DFT results

Ba$_{2}$PtZn$_{3}$Ga$_{4}$ (P$\bar{4}$m2); GGA-PBEsol; electronic density of states near the Fermi level (within about 0.4 eV) 0.488 states/eV per atom
Cr2B (I4/mcm), F substituting for B, 1 in 8; LDA; electronic density of states near the Fermi level (within about 0.4 eV) 1.014 states/eV per atom
AgCu4Bi (F-43m), Pt substituting for Ag, 1 in 4; LDA (remark: doubtful); electronic density of states near the Fermi level (within about 0.4 eV) 0.284 states/eV per atom
Ca$_{2}$TiRh$_{4}$As$_{3}$ (P$\bar{4}$m2), neutral native rhodium interstitial ($\mathrm{Rh_{i}}$), 30-atom cell; BEEF-vdW; electronic density of states near the Fermi level (within about 0.4 eV) 0.588 states/eV per atom
Ti$_{2}$GaC (R$\bar{3}$m), neutral native carbon interstitial ($\mathrm{C_{i}}$), 64-atom cell; HSE; electronic density of states near the Fermi level (within about 0.4 eV) 0.278 states/eV per atom
WC-type molybdenum mononitride, zinc replacing molybdenum ($\mathrm{Zn_{Mo}}$), 12.5% Zn; r2SCAN+D3(BJ); electronic density of states near the Fermi level (within about 0.4 eV) 0.411 states/eV per atom
MgAl$_{2}$ (Fddd), germanium replacing aluminum ($\mathrm{Ge_{Al}}$) (next to 8 Al and 4 Mg), 1 in 16; r2SCAN+SOC; electronic density of states near the Fermi level (within about 0.4 eV) 0.393 states/eV per atom
HfFeAl$_{5}$ (P4/mmm), zinc replacing iron ($\mathrm{Zn_{Fe}}$), 1 in 4; r²SCAN; electronic density of states near the Fermi level (within about 0.4 eV) 0.351 states/eV per atom